Simulation summary

Crystal & System & Method & Remark & Result \\
\hline
amorphous InZnO_x (In/Zn = 1/1) & O atom (bonded to 3 In and 1 Zn; to 3 In and 2 Zn without the defect; 3.57 Å from the defect) at interstitial H (charge -1; as a hydroxyl; nearest metals Zn at 2.3 Å, In at 2.5 Å, In at 2.6 Å, In at 2.8 Å and In at 2.8 Å) & LAK on r2SCAN geometries & such values missed their lab check; a learned potential made the glass; metals trap two of the electrons, and in HSE06 such forms are almost never as stable as charge +1; includes a lasting rearrangement of the glass & ¹⁷O NMR quadrupolar coupling parameter C_Q 2.41 MHz \\
amorphous In-Ga oxide (In:Ga = 1:1) & O atom (bonded to 1 In and 2 Ga at 1.87 to 2.14 Å), defect-free, quenched sample 3 & r2SCAN with semicore states & such values missed their lab check; a learned potential made the glass & ¹⁷O NMR quadrupolar coupling parameter C_Q 6.42 MHz \\
low-density a-InGaZnO$_4$ (ρ = 5.24 g/cm³) & O atom (bonded to 1 In, 1 Ga and 1 Zn; 3.00 Å from the defect) at interstitial H (charge +1; as a hydroxyl; nearest metals Ga at 2.5 Å, Ga at 2.6 Å, Zn at 2.6 Å, In at 2.7 Å and Ga at 2.9 Å) & HSE06 on r2SCAN geometries & such values missed their lab check; a learned potential made the glass & ¹⁷O NMR quadrupolar coupling parameter C_Q -4.84 MHz \\
amorphous oxide with a metal composition of In:Ga:Zn = 1:1:2 & O atom (bonded to 1 Ga and 3 Zn at 1.93 to 2.04 Å), undefected host, quenched structure no. 2 & LAK on r2SCAN geometries & such values missed their lab check; a learned potential made the glass & ¹⁷O NMR quadrupolar coupling parameter C_Q 2.46 MHz \\
amorphous GaZnO_x (Ga/Zn = 1/2) & O atom (neighbours Zn at 1.87 Å (which has 4 O), Zn at 1.89 Å (4 O), Zn at 2.01 Å (3 O), Zn at 2.16 Å (4 O); 2.58 Å from the defect) at an O vacancy holding one H (charge -1; as H on metal; the missing O was bonded to 2 Ga and 1 Zn; nearest metals Ga at 1.6 Å, Ga at 1.7 Å, Zn at 2.1 Å, Zn at 2.6 Å and Zn at 3.5 Å) & HSE06 on r2SCAN geometries & such values missed their lab check; a learned potential made the glass; metals trap two of the electrons, and in HSE06 such forms are almost never as stable as charge +1 & ¹⁷O NMR quadrupolar coupling parameter C_Q 2.94 MHz; quadrupolar asymmetry parameter η$_Q$ 0.50 \\
amorphous oxide with a metal composition of In:Ga:Zn = 1:2:1 & O atom (bonded to 1 In and 3 Zn at 1.94 to 2.15 Å), undefected host, quenched structure no. 3 & r²SCAN & such values missed their lab check; a learned potential made the glass & ¹⁷O NMR quadrupolar coupling parameter C_Q -1.59 MHz; quadrupolar asymmetry parameter η$_Q$ 0.45 \\
amorphous form of Ga$_2$O$_3$ & O atom (bonded to 3 Ga; 3.35 Å from the defect) at an O vacancy (charge 0; the missing O was bonded to 3 Ga; nearest metals Ga at 1.7 Å, Ga at 1.9 Å, Ga at 3.1 Å, Ga at 3.2 Å and Ga at 3.7 Å) & HSE06 on r2SCAN geometries & such values missed their lab check; a learned potential made the glass; includes a lasting rearrangement of the glass & ¹⁷O NMR quadrupolar coupling parameter C_Q 6.70 MHz \\
amorphous oxide with a metal composition of In:Ga:Zn = 4:2:3 & O atom (bonded to 2 In and 1 Ga; 3.10 Å from the defect) at an O vacancy holding two H (charge +2; as one H on metal and a hydroxyl; the missing O was bonded to 1 In, 1 Ga and 2 Zn; nearest metals Ga at 1.8 Å, Zn at 2.1 Å, In at 2.5 Å, Zn at 2.9 Å and Zn at 3.5 Å) & LAK on r2SCAN geometries & such values missed their lab check; a learned potential made the glass & ¹⁷O NMR quadrupolar coupling parameter C_Q 3.70 MHz \\
amorphous oxide with a metal composition of In:Ga:Zn = 2:1:3 & O atom (bonded to 1 In, 1 Ga and 2 Zn at 1.92 to 2.23 Å), undefected host, quenched structure no. 1 & HSE06 on r2SCAN geometries & such values missed their lab check; a learned potential made the glass; the sign means little, as η is near 1 & ¹⁷O NMR quadrupolar coupling parameter C_Q 2.10 MHz \\
amorphous In2O3 & O atom (bonded to 3 In at 2.09 to 2.17 Å), defect-free, quenched sample 3 & r2SCAN with semicore states & such values missed their lab check; a learned potential made the glass & ¹⁷O NMR quadrupolar coupling parameter C_Q 4.94 MHz \\
amorphous In-Ga-Zn oxide (In:Ga:Zn = 2:2:1) & O atom (bonded to 2 In, 1 Ga and 1 Zn; 3.96 Å from the defect) at interstitial H (charge -1; as H on metal; nearest metals Ga at 1.7 Å, Zn at 1.8 Å, Zn at 2.7 Å, Ga at 3.0 Å and Ga at 3.1 Å) & LAK on r2SCAN geometries & such values missed their lab check; a learned potential made the glass; usually not the lowest form at this charge & ¹⁷O NMR quadrupolar coupling parameter C_Q 1.30 MHz \\
amorphous InGaO_x (In/Ga = 2/1) & O atom (bonded to 3 In and 1 Ga; 3.13 Å from the defect) at interstitial H (charge +1; as a hydroxyl; nearest metals In at 2.6 Å, In at 2.6 Å, In at 2.9 Å, In at 3.2 Å and Ga at 3.4 Å) & HSE06 on r2SCAN geometries & such values missed their lab check; a learned potential made the glass & ¹⁷O NMR quadrupolar coupling parameter C_Q 2.45 MHz \\
amorphous oxide with a metal composition of In:Ga:Zn = 2:1:1 & O atom (bonded to 4 In; 2.96 Å from the defect) at interstitial H (charge +1; as a hydroxyl; nearest metals Zn at 2.3 Å, In at 2.6 Å, In at 2.7 Å, In at 2.9 Å and In at 2.9 Å) & r²SCAN & such values missed their lab check; a learned potential made the glass & ¹⁷O NMR quadrupolar coupling parameter C_Q -2.67 MHz; quadrupolar asymmetry parameter η$_Q$ 0.32 \\
amorphous oxide with a metal composition of In:Ga:Zn = 3:1:2 & O atom (neighbours Ga at 1.88 Å (which has 4 O), In at 2.20 Å (5 O), In at 2.25 Å (6 O), In at 2.33 Å (5 O); 2.71 Å from the defect) at an O vacancy holding one H (charge +1; as H on metal; the missing O was bonded to 3 In; nearest metals In at 2.0 Å, In at 2.0 Å, In at 2.2 Å, Ga at 3.5 Å and Zn at 3.7 Å) & r²SCAN & such values missed their lab check; a learned potential made the glass & ¹⁷O NMR quadrupolar coupling parameter C_Q -2.49 MHz; quadrupolar asymmetry parameter η$_Q$ 0.80 \\
amorphous Ga-Zn oxide (Ga:Zn = 1:1) & O atom (bonded to 2 Ga and 1 Zn at 1.83 to 2.05 Å) (the higher in coupling of 2 such), defect-free, quenched sample 1 & LAK on r2SCAN geometries & such values missed their lab check; a learned potential made the glass & ¹⁷O NMR quadrupolar coupling parameter C_Q 5.70 MHz \\
amorphous GaZnO_x (Ga/Zn = 2/1) & O atom (bonded to 2 Ga and 1 Zn; 2.46 Å from the defect) at an O vacancy (charge +2; the missing O was bonded to 3 Ga; nearest metals Ga at 2.4 Å, Ga at 2.5 Å, Ga at 2.6 Å, Ga at 2.8 Å and Zn at 3.0 Å) & r²SCAN & such values missed their lab check; a learned potential made the glass; includes a lasting rearrangement of the glass & ¹⁷O NMR quadrupolar coupling parameter C_Q 4.89 MHz; quadrupolar asymmetry parameter η$_Q$ 0.21 \\
amorphous oxide with a metal composition of In:Ga:Zn = 1:1:4 & O atom (bonded to 1 Ga and 3 Zn; 2.70 Å from the defect) at an O vacancy (charge 0; the missing O was bonded to 1 In, 1 Ga and 2 Zn; nearest metals Ga at 1.6 Å, Zn at 1.7 Å, In at 2.4 Å, Zn at 2.6 Å and Zn at 3.3 Å) & LAK on r2SCAN geometries & such values missed their lab check; a learned potential made the glass & ¹⁷O NMR quadrupolar coupling parameter C_Q -1.81 MHz \\
amorphous oxide with a metal composition of In:Ga:Zn = 5:1:6 & O atom (bonded to 1 In and 3 Zn at 1.91 to 2.29 Å), undefected host, quenched structure no. 2 & LAK on r2SCAN geometries & such values missed their lab check; a learned potential made the glass & ¹⁷O NMR quadrupolar coupling parameter C_Q 3.29 MHz \\
amorphous In-Ga-Zn oxide (In:Ga:Zn = 10:1:1) & O atom (bonded to 4 In; 2.91 Å from the defect) at interstitial H (charge +1; as a hydroxyl; nearest metals In at 2.5 Å, In at 2.7 Å, Ga at 2.7 Å, In at 2.8 Å and In at 2.9 Å) & HSE06 on r2SCAN geometries & such values missed their lab check; a learned potential made the glass; includes a lasting rearrangement of the glass & ¹⁷O NMR quadrupolar coupling parameter C_Q 1.74 MHz \\
amorphous In-Zn oxide (In:Zn = 1:2) & O atom (bonded to 2 In and 2 Zn; 2.83 Å from the defect) at interstitial H (charge +1; as a hydroxyl; nearest metals Zn at 2.5 Å, Zn at 2.6 Å, In at 2.6 Å, In at 2.6 Å and Zn at 2.8 Å) & HSE06 on r2SCAN geometries & such values missed their lab check; a learned potential made the glass & ¹⁷O NMR quadrupolar coupling parameter C_Q 1.72 MHz \\
amorphous GaZnO_x (Ga/Zn = 1/5) & O atom (bonded to 1 Ga and 2 Zn; 3.76 Å from the defect) at interstitial H (charge -1; as a hydroxyl; nearest metals Zn at 2.2 Å, Ga at 2.3 Å, Zn at 2.5 Å, Zn at 2.6 Å and Zn at 2.7 Å) & LAK on r2SCAN geometries & such values missed their lab check; a learned potential made the glass; metals trap two of the electrons, and in HSE06 such forms are almost never as stable as charge +1; includes a lasting rearrangement of the glass & ¹⁷O NMR quadrupolar coupling parameter C_Q 2.25 MHz \\
amorphous oxide with a metal composition of In:Ga:Zn = 5:1:3 & O atom (bonded to 3 In and 1 Ga at 1.97 to 2.40 Å), undefected host, quenched structure no. 4 & r2SCAN with semicore states & such values missed their lab check; a learned potential made the glass & ¹⁷O NMR quadrupolar coupling parameter C_Q -2.52 MHz \\
amorphous InGaO_x (In/Ga = 1/5) & O atom (bonded to 1 In and 2 Ga at 1.86 to 2.05 Å), undefected host, quenched structure no. 1 & HSE06 on r2SCAN geometries & such values missed their lab check; a learned potential made the glass & ¹⁷O NMR quadrupolar coupling parameter C_Q 5.76 MHz \\